MgZrRuRh (F-43m) by PET-OMat-S (machine-learned potential) => polycrystalline longitudinal sound velocity 5.332 km s⁻¹, polycrystalline shear wave velocity 2.787 km s⁻¹, θD^el 365.8 K
PtCa6O8 (Fm-3m) by PET-OMat-S (machine-learned potential) => polycrystalline longitudinal sound velocity 6.551 km s⁻¹, polycrystalline shear wave velocity 3.759 km s⁻¹, θD^el 510.5 K
Cu3GeN (Pm-3m) by PET-OMat-S (machine-learned potential) => polycrystalline longitudinal sound velocity 4.606 km s⁻¹, polycrystalline shear wave velocity 1.776 km s⁻¹, θD^el 257.3 K
InAl3N4 (P-43m) by DFT-PBEsol => polycrystalline longitudinal sound velocity 8.306 km s⁻¹, polycrystalline shear wave velocity 4.619 km s⁻¹, θD^el 676.9 K